DFT results

Within r2SCAN ΔSCF on r2SCAN+rVV10 geometries, a surface Ge atom (bonded to 3 Ge, and to Ru of the adsorbate; 1.2 Å below the adsorbate-free surface's top heavy atom; one of 2 alike) beside reacted RuO4 (split into GeHO3Ru (with GeH from the slab, on Ge) and O (on Ge)) on Ge(100)-(2×1):H with H–Ge–Ge–H dimers (adsorbate coverage of 0.78 per nm²) (remark: its lab check passed, but had no case like this; a 3p hole stands in for the 3d one; other products may be lower) is found to have a core-level Ge 3d5/2 binding energy (from the vacuum level of the adsorbate-free surface, calibrated to one measured line) of 33.59 eV, a core-level Ge 3d5/2 binding-energy shift (relative to the substrate's own line) of -0.06 eV, an initial-state part of the Ge 3d5/2 shift (relative to the substrate's own line) of -0.01 eV and a final-state (screening) part of the Ge 3d5/2 shift (relative to the substrate's own line) of -0.05 eV.
Within r2SCAN ΔSCF on r2SCAN+rVV10 geometries, a surface Ge atom (bonded to Si and 2 Ge, and to O of the adsorbate; 3.3 Å below the adsorbate-free surface's top heavy atom) beside reacted O2 (split into O (on Si) and O (on Ge and Si)) on clean p(2×2)-reconstructed Si$_{0.5}$Ge$_{0.5}$(100) surface with asymmetric dimers (adsorbate coverage of 0.82 per nm²) (remark: one random arrangement of the alloy; a 3p hole stands in for the 3d one; other products may be lower) is found to have a core-level Ge 3d5/2 binding energy (from the vacuum level of the adsorbate-free surface, calibrated to one measured line) of 34.54 eV, a core-level Ge 3d5/2 binding-energy shift (relative to the substrate's own line) of 0.62 eV, an initial-state part of the Ge 3d5/2 shift (relative to the substrate's own line) of 0.54 eV and a final-state (screening) part of the Ge 3d5/2 shift (relative to the substrate's own line) of 0.08 eV.